{"formula": "Be2Si2AsP3", "sg": "C2, No. 5", "xc": "GGA-PBEsol", "remark": "doubtful", "average high-frequency dielectric constant": 10.05, "polarization-averaged long-wavelength refractive index": 3.170}
{"formula": "Zn2Sb2O7", "sg": "C2/m", "xc": "r²SCAN+D3(BJ)-ATM", "average high-frequency dielectric constant": 3.620, "polarization-averaged long-wavelength refractive index": 1.903}
{"formula": "BaRa3F8", "sg": "Pm-3m", "xc": "GGA-PBEsol", "average high-frequency dielectric constant": 2.440, "polarization-averaged long-wavelength refractive index": 1.562, "birefringence (ne − no)": 0.000}
{"formula": "cesium tin chloride (CsSnCl3)", "sg": "Pnma, No. 62", "xc": "GGA-PBEsol", "average high-frequency dielectric constant": 3.789, "polarization-averaged long-wavelength refractive index": 1.947}